DFT results

r²SCAN predicts that the (110) surface of AuBi [Fm-3m] (6.2 Å film) (remark: doubtful: the k-mesh, or the interpolation on it, may be too coarse) has a work function of 4.38 eV. HSE06 gives the (0 0 1) surface plane of In₂AuPd₈ [C2/m] (6.0 Å film) a work function of 4.41 eV. LDA gives the (101) surface of Sc3Zn2In [P4/mmm] (9.5 Å film) a work function of 3.80 eV. r²SCAN+SOC gives the (0 0 1) surface plane of Sn₂In₂Mg₅ [C2/m] (6.2 Å film) a work function of 3.92 eV. r²SCAN predicts that the (0 0 1) surface plane of Al₃Pt₂Sr₂ [C2/m] (19.4 Å film) has a work function of 3.27 eV. r²SCAN-L gives a substitutional molybdenum impurity at the tantalum site (MoTa) in a sheet of Ta₂PtSe₆ (1 in 6) (remark: doubtful) a work function of 4.94 eV. HSE06 predicts that the (1 0 0) surface plane of Rh₃FeSc₄ [I4/mmm] (11.2 Å film) (remark: doubtful) has a work function of 4.13 eV. HSE06 predicts that the (100) surface of ThAsS [P4/nmm] (4.0 Å film) has a work function of 4.82 eV. r²SCAN predicts that the (112̄0) surface plane of Sc₃Sb₂S [P3̄m1] (3.9 Å film) has a work function of 3.78 eV. HSE06 gives the (1 0 0) surface plane of FeMnYSi₂ [I4̄m2] (5.8 Å film) (remark: doubtful) a work function of 3.93 eV. rVV10 gives the (1 0 0) surface plane of CuBaSi [P4/nmm] (6.2 Å film) a work function of 2.59 eV. PBEsol gives the (112̄0) surface plane of NiCo₅Rh₂ [R3m] (6.4 Å film) a work function of 4.56 eV. PBEsol gives the (0 0 1) surface plane of Au₂Mg₄Ca [P4₂/mnm] (11.1 Å film) a work function of 3.71 eV. PBEsol gives a substitutional indium impurity at the tungsten site (InW) in a sheet of tungsten diselenide (1 in 12) (remark: doubtful) a work function of 4.85 eV. HSE06+D3(BJ) gives a nanosheet of BiTeSe₄ [P1̄] (3 layers) a work function of 6.08 eV. mBEEF predicts that the (101̄0) surface plane of Ga₂Pd₂ScLa [P3̄m1] (11.5 Å film) has a work function of 4.36 eV. PBEsol predicts that the (0 1 0) surface plane of NiSc₂As [Amm2] (5.5 Å film) has a work function of 3.84 eV. PBEsol predicts that the (100) surface of Sr2CuGaO3S [P4/nmm] (3.8 Å film) (remark: doubtful) has a work function of 3.57 eV. LDA gives the (0001) surface plane of NiPd₃ [P6₃/mmc] (8.8 Å film) a work function of 5.54 eV. PBEsol gives the (1 0 0) surface plane of HfSc₂Ge₂ [P4/mbm] (10.7 Å film) a work function of 3.62 eV. HSE06 gives the (110) surface of Ru2NiAl2 [I4mm] (8.3 Å film) a work function of 4.97 eV. r²SCAN+rVV10 predicts that the (1 1 0) surface plane of GaNiV [I4mm] (3.8 Å film) has a work function of 4.63 eV. r²SCAN gives the (1 1 0) surface plane of Zn₄AgLa₅ [P4/mmm] (7.9 Å film) (remark: doubtful: the cells may differ in a second way, such as a distortion that only some of them made, so their differences needn't come from the stated change) a work function of 3.10 eV. HSE06 predicts that the (1 1 0) surface plane of CuAgScY [P4mm] (11.9 Å film) has a work function of 3.36 eV. PBEsol predicts that the (1 0 0) surface plane of Ni₂CoW [I4/mmm] (3.5 Å film) has a work function of 4.91 eV. r²SCAN predicts that the (1 1 0) surface plane of Al₅AuRu₄ [P4/mmm] (8.6 Å film) has a work function of 4.79 eV. PBEsol gives the (110) surface of Pd2ZnIn [Fm-3m] (8.9 Å film) a work function of 4.74 eV. r²SCAN gives the (0 0 1) surface plane of titanium arsenide [P2₁3] (10.0 Å film) a work function of 4.30 eV. r²SCAN gives the (101̄0) surface plane of ordered W₀.₅Mo₀.₅Ru₃ [P3̄m1] (9.4 Å film) a work function of 4.39 eV. r²SCAN gives the (1 0 0) surface plane of In₈Sr [I4/mmm] (14.7 Å film) a work function of 3.89 eV. optB88-vdW gives the (0 1 0) surface plane of CoRh₂W [Ama2] (9.2 Å film) a work function of 4.80 eV. r²SCAN gives the (100) surface of Ta2PtPd4 [C2/m] (8.9 Å film) a work function of 4.49 eV.